Calculated properties

Na2MgSn2S6 (C2/m) by r2SCAN → high-frequency dielectric constant ε∞ (r2SCAN) 5.18
CrCuF6 (No. 148) by r2SCAN+U → density 4.31 g cm⁻³, energy relative to competing phases -18 meV/atom
Cu2ZnSiTeSe3 (Cm) by r2SCAN → BTE-calculated LTC along the a axis at room temperature using r2SCAN 5.48 W m-1 K-1, lattice thermal conductivity along the b axis at room temperature (BTE, r2SCAN) 5.09 W m-1 K-1, c-axis lattice thermal conductivity at room temperature from the Boltzmann transport equation with r2SCAN 5.18 W m-1 K-1, phonon mean free path at 50% cumulative lattice thermal conductivity at room temperature (BTE, r2SCAN) 135.7 nm, lattice contribution to the thermal conductivity at room temperature (directional average, single isotope per element, r2SCAN + BTE) 5.31 W m-1 K-1, Γ_4ph/Γ_total of heat-carrying phonons at room temperature (r2SCAN, BTE) 12.2 %
Mo3Ta (No. 223), (100) facet by r2SCAN → surface energy 2.9 J m-2
In5S5Cl (No. 11) by r2SCAN → magnetization M 0.0 μB/atom
Mg2SrF6 (No. 162) by r2SCAN → maximum directional lattice thermal conductivity at room temperature from the Boltzmann transport equation with r2SCAN 5.94 W m-1 K-1
LiNb2B6 (P6/mmm) by r2SCAN+rVV10 → bulk modulus 247 GPa
CsK(ClO4)2 (P21/m) by r2SCANh → formation energy per atom -0.7 eV/atom
CdInPS (R3m), temperature: 300 by PBEsol → phonon contribution to the thermal conductivity along c at room temperature (Peierls–Boltzmann equation, GGA-PBEsol) 17.32 W m-1 K-1
Ta6Ba4O19 (No. 197) by HSE06 → calculated electronic band gap 3.3 eV
In2GeSe (No. 122), start: r²SCAN by G0W0's levels and their symmetry (from r2SCAN, with HSE06's spin-orbit coupling) → classification margin from one-shot GW 0.32 eV, E_inv (G0W0, negative for inverted bands) 0.32 eV
ZnCuBaF7 (No. 14) by r2SCAN+U → shear modulus μ 31 GPa, E 81 GPa